First-principles data

crystal  system  theory  remark  energy to remove one atom from the cluster as an isolated adatom [eV]
Ru_4 cluster on α-cristobalite SiO2(101) (4.9 NH2/nm²)  lowest-energy geometry found, no chemical reaction with the support  r2SCAN+rVV10  this method missed its lab check; may include a change of the surface itself; an atom lies within the surface; includes the cost of raising sunken adatoms to the surface; rests on an intact structure that is metastable against reacting with the surface; the surface is metastable, as it has a lower form; the flat form isn't level  2.36